Compound & Space group & Functional & Photon energy at which the direct absorption coefficient reaches 1 μm⁻¹ [eV] & Calculated E_onset − Eg [eV] & Photon energy at which the direct absorption coefficient reaches 10 μm⁻¹ [eV] & Direct-transition absorption coefficient α(589 nm) [per μm] & Theoretical maximum power conversion efficiency of a 0.5 μm thick solar cell from direct absorption [%] \\
\hline
Sb6O7(SO4)2 & Ccc2, No. 37 & r2SCAN shifted to the HSE06 gap & 4.77 & 0.20 & 5.12 & 0.00 & 0.0 \\
ZnSbAsO6 & P-31c, No. 163 & r2SCAN shifted to the HSE06 gap & 4.04 & 0.21 & 5.62 & 0.00 & 0.0 \\
TlCoIrCl6 & C2, No. 5 & r2SCAN+U+rVV10 shifted to the HSE06 gap & 3.34 & 0.07 & 3.79 & 0.00 & 1.9 \\
Cs2Mg3F8 & C2/m & r2SCAN shifted to the HSE06 gap & 8.19 & 0.20 & 9.63 & 0.00 & 0.0 \\